## Ru(0001), with a quarter layer of O in hcp hollows (2×2), C atom (bonded to O and 3 C; one of 4 alike) of intact adsorbed Hf(OtBu)4, coverage 0.57 per nm²
r²SCAN ΔSCF on r²SCAN+rVV10 geometries results
remark: its lab check passed, but had no case like this; a bond of the surface opens
core-level C 1s binding energy (from the Fermi level, calibrated to one measured line): 286.19 eV

## amorphous SiO2 with 4.1 OH per nm², Cl atom (in ClOV; bonded to V) of the adsorbed product of the step O-H* + O-VOCl2* → (O)2VOCl* + HCl (earlier: VOCl3 binds at O-H and loses Cl as HCl), coverage 0.69 per nm²
HSE06 ΔSCF on r²SCAN+rVV10 geometries results
remark: its lab check passed, but had no case like this; one small patch, and a learned potential made the glass; the surface is metastable, as it has a lower form; the product may have lower forms
core-level Cl 2p3/2 binding energy (from the vacuum level of the adsorbate-free surface, calibrated to one measured line): 205.61 eV

## CH2N* → HCN* + H* on the (010) surface of NiSi
non-spin-polarized r²SCAN+rVV10//rev-vdW-DF2 in VASP results
remark: the same calculation in rev-vdW-DF2 missed its lab check; these minima needn't be the lowest
forward barrier from the local minimum just before the transition state: 0.138 eV
reverse barrier from the local minimum just after the transition state: 0.260 eV

## monoclinic HfO2 in P21/c, #14, (Al_Hf + V_O) complex, 3-fold Hf-coordinated O site, mean distance 2.08 Å, total magnetic moment 0 μB for q = +1 and 1 μB for q = 0
DD-r²SCAN results
remark: such barriers missed their lab check, and real ones can be far lower
classical capture barrier from the configuration-coordinate curves (electron capture at charge +1): 0.13 eV
Marcus capture barrier (electron capture at charge +1): 0.10 eV

## non-crystalline In–Ga–Zn oxide with [In]:[Ga]:[Zn] = 5:1:6, H atom (neighbours Zn at 1.60 Å (which has 3 O), Zn at 1.69 Å (4 O); nearest O at 2.27 and 2.57 Å) at an O vacancy with one H 2.4 Å away (charge 0; as H on metal; the missing O was bonded to 2 In and 2 Zn; the metals nearest to the vacant site are In at 1.8 Å, In at 2.0 Å, In at 2.5 Å, Zn at 2.5 Å and Zn at 2.8 Å)
DFT (r2SCAN) results
remark: not checked against measurements; a learned potential made the glass; it may ionize in a larger cell; this form is never the stable one in HSE06
isotropic ¹H hyperfine coupling: 72.5 MHz
principal ¹H hyperfine value (smallest in size): 71.0 MHz
principal ¹H hyperfine value (middle in size): 71.1 MHz
principal ¹H hyperfine value (largest in size): 75.3 MHz

## clean (110) surface of molybdenum, band of the Si-H stretch of SiH bonded to three Mo (one mode per cell) at the reacting site before the step Cl* + SiH3* → SiH3Cl (earlier: SiH3Cl dissociates at its bond to Cl), in-plane cell area of 1.1 nm²
rev-vdW-DF2 results
remark: such values missed their lab check in r2SCAN+rVV10
harmonic wavenumber: 2126 cm-1

## non-crystalline Si2N2O, reaction Si-N + CH3OH → Si-OCH3 + H-N of one molecule with one Si-N bond, one bond picked for low TS energy, r = 1.73 Å, attacked Si coordination: 1 O + 3 N, leaving N coordination: 3 Si (93°, 156° to the bond)
PBE0-D3(BJ) on r²SCAN+rVV10 geometries results
remark: the same calculation in r2SCAN+rVV10 missed its lab check on reaction energies; a learned potential made the glass; the attacked bond doesn't fully break
reaction energy (from the free gas and the empty glass, negative if favourable): -0.07 eV

## β-ZrF4(100), reaction Zr(N2H4)* + 4 F* → Zr vacancy + ZrF4(N2H4)(g) at a top Zr atom (originally bonded to 6 F), 1.54 nm² cell
rev-vdW-DF2//r²SCAN+rVV10 results
remark: not checked against measurements; a state may be metastable
desorption energy of the etch product: 3.31 eV

## homogeneous gas reaction in which TiF4 and TiCl4 swap ligands to yield TiClF3 and TiCl3F
CCSD(T)//ωB97X-D3(BJ) results
remark: not checked against measurements
reaction enthalpy at 298 K: 7.9 kJ/mol

## amorphous In-Ga oxide (In:Ga = 1:5), O atom (neighbours Ga at 1.87 Å (which has 4 O), Ga at 1.89 Å (4 O), In at 2.11 Å (5 O); 2.23 Å from the defect) at an O vacancy (charge 0; the missing O was bonded to 3 Ga; nearest metals Ga at 1.5 Å, Ga at 1.6 Å, Ga at 2.3 Å, In at 3.1 Å and Ga at 3.4 Å), 1 eV broadening, energy scale calibrated to ZnO's measured peak
r²SCAN with half a core hole results
remark: not checked against measurements; a learned potential made the glass
peak cross-section of the O K-edge absorption (1st of 3 peaks): 0.89 Mb
peak cross-section of the O K-edge absorption (2nd of 3 peaks): 1.18 Mb
peak cross-section of the O K-edge absorption (3rd of 3 peaks): 0.62 Mb

## clean (111) surface of rhodium, Si atom (in SiH; bonded to H, and to 3 Rh of the surface) of the adsorbed product of the step SiH2Cl* → SiH2* + Cl* (earlier: SiH2Cl2 dissociates at its bond to Cl), adsorbed at a surface density of 1.01 × 10¹⁴ per cm²
r²SCAN on r²SCAN+rVV10 geometries results
remark: the product may have lower forms
Bader charge of Si (ground state): 1.62 e
Bader charge of Si (with the core hole, counting its charge): 0.43 e
adsorbate's gain of Bader electrons with the core hole (which overstates the charge transfer): 1.86

## hydroxylated rutile-phase SnO2(110) with 4.7 on-top OH and 4.7 bridging OH per square nanometre, O atom (in C2H6GaO; bonded to H and Ga; accepting an H bond from O, donating an H bond to O) of the adsorbed product of the step O-GaEt2* + H2O → O-GaEt(OH)* + C2H6 (earlier: GaEt3 binds at O-H and loses Et as C2H6), adsorbed at a surface density of 0.78 × 10¹⁴ per cm²
PBEsol ΔSCF on r²SCAN+rVV10 geometries results
remark: its lab check passed, but had no case like this; the product may have lower forms
core-level O 1s binding energy (from the vacuum level of the adsorbate-free surface, calibrated to one measured line): 536.49 eV
core-level O 1s binding-energy shift (relative to the substrate's own line): 0.55 eV

## isolated Cu adatom on Pt(111) under 1.5% biaxial tensile strain
transition-state theory on PBEsol results
remark: not checked against measurements
rate per path of hopping in the easiest direction (25 °C): 1e+09 s⁻¹
rate per path of hopping in the easiest direction (100 °C): 4.9e+09 s⁻¹
rate per path of hopping in the easiest direction (250 °C): 2.9e+10 s⁻¹
rate per path of hopping in the easiest direction (400 °C): 8e+10 s⁻¹

## cubic Y2O3 in Ia-3, #206, (Ge_Y + N_O) complex, lowest-energy configuration for each charge state
DD-r²SCAN results
remark: not checked against measurements
relaxation volume (charge +1, Fermi level at the valence band top): -8.5 Å³
relaxation volume (charge +1, Fermi level at the conduction band bottom): -3.8 Å³

## α-Al2O3 in R-3c, C on O's site
G0W0 from r²SCAN + r²SCAN relaxation energies results
remark: an unsure finite-size correction; the carriers may be the host's own; a charge may not be stable; the host's gap may be too narrow; not converged with the cell's size; not checked against measurements
transition level above valence band (+5/+4): 1.10 eV

## clean (111) surface of aluminum, surface Al atom (bonded to 9 Al, and to F of the adsorbate; 0.2 Å above the adsorbate-free surface's top heavy atom) beside intact adsorbed WF6, adsorbed at a surface density of 0.91 × 10¹⁴ per cm²
PBEsol ΔSCF on r²SCAN+rVV10 geometries results
remark: its lab check passed, but had no case like this; partly dissociated, with a bond stretched by over 18%; at best metastable, as a reacted form is lower
core-level Al 2p3/2 binding energy (from the Fermi level, calibrated to one measured line): 73.17 eV
core-level Al 2p3/2 binding-energy shift (relative to the substrate's own line): 0.53 eV

## (01-12) surface of InF3, reaction In(N2H4)* + N2H4(g) → In(N2H4)2* at a top In atom (originally bonded to 6 F), surface area of 1.17 nm² per cell
RPBE//r²SCAN+rVV10 results
remark: not checked against measurements; a state may be metastable
reaction energy of the ligand's uptake: 0.09 eV

## near-interface O vacancy complexed with 2 H atoms at HfO2/GaN(0001), GaN(0001)/a-HfO2, Ga face, interface 1, distance 0.8 Å into a-HfO2
DFT (r2SCAN) results
remark: one site in one model; includes a wider rearrangement of the stack; the passivant doesn't stay bonded at the defect; not checked against measurements
binding energy (positive if bound) relative to 2 free H atoms (charge +1 before and after): 3.53 eV

## HfZrO4 in Pc, #7, Y_Zr center, polar orthorhombic phase, Hf and Zr in alternate (001) planes, charge 0, spin 1/2, about C1 symmetry, nucleus: Zr with 7 O at 1.98 to 2.27 Å, 3.12 Å from the atom with the most spin
hybrid DFT (HSE06) results
remark: a lower, rearranged state exists
quadrupole coupling eQVzz/h of ⁹¹Zr: 26.9 MHz
field-gradient asymmetry η: 0.54
net spin on the atom (in its Voronoi cell): -0.006 electrons
net s spin on the atom (in its PAW sphere): -0.001 electrons
net d spin on the atom (in its PAW sphere): -0.004 electrons

## elementary step Co(CO)3(NO)* ⟶ Co(CO)2(NO)* + CO* on CoSi2(111) (Si termination) precovered with 5.4 CH3/nm², in-plane cell area 1.12 nm²
harmonic transition-state theory on rev-vdW-DF2 results
remark: this method missed its lab check on clean surfaces' barriers; the surface itself rearranges; may be too fast, as any rise to the separated fragments isn't counted
log10 of the forward rate constant in s⁻¹ (200 °C): 4.2
log10 of the forward rate constant in s⁻¹ (300 °C): 5.6
log10 of the forward rate constant in s⁻¹ (400 °C): 6.5

## transition state for protolytic elimination of HI from HfI4 + (CH3)2NNH2 to form Hf(CH3N(CH3)NH)I3 in the gas phase, spin multiplicity 1, reaction step 1/2
ωB97X-D3(BJ) results
Hf-I distance (bond that the reaction breaks): 4.27 Å
Hf-I Mayer bond order (bond that the reaction breaks): 0.12
H-N distance (bond that the reaction breaks): 1.09 Å
H-N Mayer bond order (bond that the reaction breaks): 0.74
Hf-N distance (bond that the reaction forms): 2.21 Å
Hf-N Mayer bond order (bond that the reaction forms): 1.07

## zincite (ZnO), Mo_Zn center, total magnetic moment 1 μB for q = +3 and 2 μB for q = +2
DD-r²SCAN results
remark: such values missed their lab check
vertical emission energy if radiative (electron capture at charge +3): 0.88 eV
vertical photoionization energy (electron release from charge +2): 3.03 eV
vertical emission energy if radiative (hole capture at charge +2): 0.32 eV
vertical photoionization energy (hole release from charge +3): 2.47 eV

## CH3I adsorbed on Mo/Si-terminated tetragonal MoSi2(110)
rev-vdW-DF2 results
remark: this method missed its lab check
adsorption energy (negative if bound): -1.04 eV
formation energy (against CH4(g), HI(g) and H2(g)): -0.39 eV

## reaction C6H6* → cyclo[CCHCHCHCHCH]* + H* on Si-terminated Mo5Si3(110)
r²SCAN+rVV10//rev-vdW-DF2 results
remark: the same calculation in rev-vdW-DF2 missed its lab check
activation barrier from the adsorbed reactant: 0.77 eV
energy of the transition state relative to the gas-phase reactant: 0.15 eV

## Ge(110), with one H on each top Ge atom, etch step (*Ge)(*GeH)2Ge(OH) + H2O(g) + NH3(g) → (*GeH)2Ge(OH)2 + *GeH + NH3(g) (H2O breaking the Ge-Ge back bond, with NH3 as the proton's relay), 1.36 nm² cell
r²SCAN+rVV10 results
remark: its k-points omit Γ, so the gap may be too wide
calculated gap of the thin slab with its surface states (before the step): 2.12 eV
calculated gap of the thin slab with its surface states (after the step, with any gaseous product gone): 2.14 eV

## β-Si3N4(0001) with NH2 and NH coverages of 6.0 and 6.0 nm⁻², band of the antisymmetric Si-O stretch of O bonded to C and Si (mixed with the skeletal bend at Si bonded to C, N and two O; one mode per cell) at the reacting site after the step N-H* + Si(nPr)(OMe)3 → N-Si(nPr)(OMe)2* + MeOH, in-plane cell area of 1.5 nm²
DFT-PBEsol results
remark: not checked against measurements; the product may have lower forms; rough, from few k-points
infrared intensity (per cell, summed over both in-plane directions): 220 km/mol

## WSi2 in I4/mmm, #139, F trapped at a vacancy of W, F at a site neighboring 1 Si
DFT (r2SCAN) results
remark: rough, from a coarse k-mesh
relaxation volume: 3.7 Å³

## Pca2_1 Hf0.5Zr0.5O2(111) ferroelectric capacitor with Rh(111) electrodes under short-circuit boundary conditions, 6 cation planes thick, ordered alloy, fcc Rh strained to fit the film, abrupt single-domain model, polarization counted from cubic fluorite, with 1/2 F added for each outermost cation at its top interface, polarized away from the top interface, at the interface that the polarization points away from
r²SCAN+rVV10 results
remark: not checked against measurements
areal density of contacts from the film's O to the electrode's Rh: 13.3 per nm²
shortest length of contacts from the film's O to the electrode's Rh: 2.04 Å
mean length of contacts from the film's O to the electrode's Rh: 2.10 Å
areal density of contacts from the film's Hf to the electrode's Rh: 2.2 per nm²
shortest length of contacts from the film's Hf to the electrode's Rh: 3.43 Å
mean length of contacts from the film's Hf to the electrode's Rh: 3.43 Å

## clean (110) surface of tantalum, W atom (in F4W; bonded to 4 F, and to Ta of the surface) of reacted WF6 (split into F4W (on Ta) and 2 × F (on Ta)), adsorbed at a surface density of 0.81 × 10¹⁴ per cm²
RPBE ΔSCF on r²SCAN+rVV10 geometries results
remark: its lab check passed, but had no case like this; its calibration, in a metal, may not carry over; other products may be lower; less sure for a transition metal in a compound
core-level W 4f7/2 binding energy (from the Fermi level, calibrated to one measured line): 32.33 eV

## the aqueous cleavage of the Si-C bond of Si(OH)F2-CH2SiH3 (a cluster model of SiC or SiCO) by F⁻ with NH4⁺, 3 further explicit waters, etchant at 1 mol/L, its parts already together, associative path
PBE0-D3(BJ)/SMD//B3LYP-D4 results
remark: this method missed its lab check; B3LYP-D4 and ωB97M-V disagree, so the saddle may be misplaced
Gibbs energy barrier at 25 °C (largest rise from the reactants or any minimum reached first): 137.3 kJ/mol
log10 of the Eyring rate per bond in s⁻¹ (25 °C, 1 mol/L of preassociated etchant): -11.3

## bare cubic TaN(100), distorted, surface N atom (bonded to 4 Ta, and to Si of the adsorbate; 0.4 Å above the adsorbate-free surface's top heavy atom) beside intact adsorbed SiH2I2, coverage 0.65 per nm²
PBEsol ΔSCF on r²SCAN+rVV10 geometries results
remark: its lab check passed, but had no case like this; the thin slab distorts; the surface is metastable, as it has a lower form; the slab is probably too thin, so it may be 0.4 eV off; at best metastable, as a reacted form is lower
core-level N 1s binding energy (from the Fermi level, calibrated to one measured line): 398.56 eV
core-level N 1s binding-energy shift (relative to the substrate's own line): -0.08 eV

## bare zinc-blende ZnS(110), C atom (bonded to 2 C and N) of intact adsorbed aniline, coverage 0.82 per nm²
r²SCAN ΔSCF on r²SCAN+rVV10 geometries results
remark: not checked against measurements
core-level C 1s binding-energy shift (relative to C bonded to N and 2 C in gaseous aniline): 0.01 eV
initial-state part of the C 1s shift (relative to C bonded to N and 2 C in gaseous aniline): 1.41 eV
final-state (screening) part of the C 1s shift (relative to C bonded to N and 2 C in gaseous aniline): -1.40 eV